| formula | space group | system | theory | remark | result | measured |
|---|---|---|---|---|---|---|
| galena (PbS) | - | neutral S$_{\mathrm{Pb}}$, 32-atom cell, S-rich growth conditions | r2SCAN+rVV10 | - | formation energy 1.60 eV | - |
| CdHg$_3$Te$_4$ | P$\bar{4}$3m | - | hybrid DFT (HSE06) | doubtful: it includes the strain energy of another functional's geometry | mixing enthalpy with respect to F$\bar{4}$3m HgTe and F$\bar{4}$3m CdTe 9.312 meV atom⁻¹ | - |
| Ga$_4$Se$_3$S | P3m1 | Al$_{\mathrm{Ga}}$ (site 1 of 4), 1 of 16 replaced | PBE+D3(BJ) | - | theoretical width of the largest electronic gap close to E$_F$ 0.950 eV; theoretical ε(lowest unoccupied) − ε(highest occupied) 0.950 eV | - |
| cubic SrTiO3 | Pm-3m | - | LAK | - | direction-averaged hole mass m$_h$ (harmonic mean) 1.185 mₑ | - |
| delta-HfN | - | (0 0 1) facet, 4.5-Å-thick slab | DFT (PBEsol) | - | work function φ 2.66 eV | HfN (Fm-3m): work function 3.7 eV |
| InS | R3m | sheet, 1 layer | PBE+D3(BJ) | - | mean nearest-neighbor separation 2.533 Å; thickness d from the bottommost to the topmost atom 5.190 Å; a-axis lattice constant 3.867 Å | - |
| Li$_3$La$_3$Si$_4$ | Amm2 | - | DFT (PBE) | - | mean atomic volume 23.4 Å³/atom | - |
| body-centered cubic Nb | - | - | DFT (PBEsol) | - | bulk elastic modulus 183 GPa | bulk modulus 170.2 GPa (298 K, isothermal) |
| reidite (ZrSiO$_4$) | - | neutral Zr$_{\mathrm{Si}}$, 24-atom cell, chemical potentials of the pure elements | PET-OMat-S (machine-learned potential) | - | formation energy -0.90 eV | - |
| TaC | - | (110) slab, ca. 8 Å thick | rSCAN | - | density of states within about 0.2 eV of the Fermi energy 0.268 states/eV per atom | - |
| CuAgIn2S4 | Ama2 | - | SevenNet-0+D3(BJ) (machine-learned potential) | - | transverse elastic wave velocity in the polycrystal 1.530 km/s; Debye characteristic temperature from elastic data 182.6 K | - |
| MoRu | P-6m2 | (11-20) surface, 9.6 Å film | BLYP | - | density of states within about 0.2 eV of the Fermi energy 1.020 states/eV per atom | - |
| CoPt | - | (001) slab, t$_{film}$ ≈ 9 Å, surface ∥ parent {10-10}_hex, Si replacing the outermost Pt | DFT (PBEsol) | - | spin polarization ratio near the Fermi energy -45.66 % | - |
| Zr$_2$VRe$_3$ | P6$_3$/mmc | - | DFT (LDA) | - | density of states within about 0.4 eV of the Fermi energy 0.863 states/eV per atom | - |
| WSeTe | - | neutral V$_{\mathrm{Te}}$ in a sheet, supercell size: 36 atoms | hybrid DFT (HSE06) | doubtful | conduction band minimum below the vacuum level 3.67 eV | - |
| InGaAl3As5 | Imm2 | (100) surface, 8.1 Å film | PBE+D3(BJ) | - | conduction band minimum below the vacuum level 4.11 eV | - |